First-principles data

compound, space group, case, functional, remark, "relaxation volume (charge +1, Fermi level at the valence band top) [Å³]", "relaxation volume (charge +1, Fermi level at the conduction band bottom) [Å³]"
boron nitride (BN), "F-43m, no. 216", "Auᵢ, at the global minimum of its migration energy profile", HSE, not checked against measurements, 23.9, 24.4